r2SCAN+rVV10 gives defect chalcopyrite zinc aluminum telluride a D_calc of 4.88 g/cc, a ΔE vs. competing phases of -21 meV/atom and a cohesive energy of the solid of 3.28 eV atom⁻¹. In experiments on ZnAl2Te4 (I-4), the density is 4.95 g/cm³ (defect chalcopyrite (uncertain)).
r2SCAN predicts that Y4TeS2 [Cmcm] has a D_calc of 5.25 g/cc, a cohesive energy of the solid of 5.23 eV atom⁻¹ and a D(EF) of 0.511 per eV per atom.
r2SCAN predicts that ZrGe2O6 [P-31m] has a D_calc of 5.87 g/cc, a ΔE vs. competing phases of 35 meV/atom and a cohesive energy of the solid of 5.83 eV atom⁻¹.
r2SCAN+rVV10 gives Sb4Se3 [R-3m] a D_calc of 6.04 g/cc, a ΔE vs. competing phases of 21 meV/atom, a cohesive energy of the solid of 2.94 eV atom⁻¹ and a D(EF) of 0.02 per eV per atom.
r2SCAN predicts that ThCu6Si2 [P4/mmm] has a D_calc of 8.62 g/cc, a ΔE vs. competing phases of 37 meV/atom, a cohesive energy of the solid of 4.59 eV atom⁻¹ and a D(EF) of 0.40 per eV per atom.
r2SCAN gives CsYW2O8 [C2/c] a D_calc of 7.22 g/cc, a ΔE vs. competing phases of -4 meV/atom and a cohesive energy of the solid of 6.36 eV atom⁻¹.
r2SCAN+rVV10 gives Ge3Te2Se [P3m1] a D_calc of 5.96 g/cc, a ΔE vs. competing phases of 45 meV/atom and a cohesive energy of the solid of 3.38 eV atom⁻¹.
r2SCAN predicts that lanthanum cobalt oxide [P-1] has a D_calc of 7.18 g/cc and a cohesive energy of the solid of 5.99 eV atom⁻¹. As measured, LaCoO3 (R-3c) has a density of 7280 kg/m³ (298 K, from lattice constants).
r2SCAN+rVV10 predicts that Ba8Ag7CuTe8F8 [I-4m2] has a D_calc of 6.60 g/cc, a ΔE vs. competing phases of 5 meV/atom and a cohesive energy of the solid of 4.41 eV atom⁻¹.
HSE06 predicts that Y16C7NS8 [P-1] has a D_calc of 4.94 g/cc and a ΔE vs. competing phases of -5 meV/atom.
r2SCAN predicts that Rb8Li8Mg7TiO16 [P1] has a D_calc of 3.47 g/cc, a ΔE vs. competing phases of 135 meV/atom and a cohesive energy of the solid of 4.10 eV atom⁻¹.
r2SCAN gives In31RuO32 [I4mm] a D_calc of 5.99 g/cc, a ΔE vs. competing phases of 69 meV/atom and a cohesive energy of the solid of 4.17 eV atom⁻¹.